- indium monoselenide (R3m, No. 160), 2D slab, 2-layer stack: HSE06+D3(BJ) ionization energy 6.06 eV
- NiPt (R-3m, No. 166), (11-20)-oriented surface, d_slab = 5.4 Å: MACE-MPA-0 (machine-learned potential) surface energy 1.99 J/m2
- Ru2PAs (Pmc21, No. 26), (010)-oriented surface, d_slab = 13.0 Å: vdW-DF-cx calculated band gap 0.00 eV
- ScTaB2 (Pmn21, No. 31), (100)-oriented surface, d_slab = 7.8 Å: DFT (PBE) density of states within about 0.2 eV of the Fermi level 0.432 states/eV per atom